At the HSE06 level, a phosphorus antisite on the indium site next to a phosphorus antisite on the indium site in zinc-blende indium(III) phosphide [F-43m, #216] (charge +1, spin 1/2, about C1 symmetry, nucleus: P with 4 In at 2.56 to 2.59 Å, 4.21 Å from the atom with the most spin) (remark: this charge is never the stable one; the isotropic part lacks core polarization) shows a smallest-magnitude principal value of the ³¹P hyperfine tensor of 86.3 MHz, a median-magnitude eigenvalue of A(³¹P) of 88.0 MHz and a ³¹P principal hyperfine coupling constant (largest in magnitude) of 111 MHz. According to HSE06, arsenic incorporated on the gallium sublattice in 3C-gallium(III) phosphide (charge -1, spin 1/2, about C3v symmetry, nucleus: P with 4 Ga at 2.35 to 2.36 Å, 5.39 Å from the atom with the most spin, mean of 3 alike) (remark: the isotropic part lacks core polarization) has a smallest-magnitude principal value of the ³¹P hyperfine tensor of 45.7 MHz, a median-magnitude eigenvalue of A(³¹P) of 47.0 MHz and a ³¹P principal hyperfine coupling constant (largest in magnitude) of 55.8 MHz.